trigonal Be3PbS3Se (P3m1) by DFT (PBEsol) (remark: without LO-TO splitting) -> highest phonon wavenumber at q = 0 (without LO–TO splitting) 543 cm-1
cubic ScNi4Cu (F-43m) by HSE06 hybrid DFT -> density of electronic states g(E) within roughly 0.2 eV on either side of the Fermi level 0.444 states/eV per atom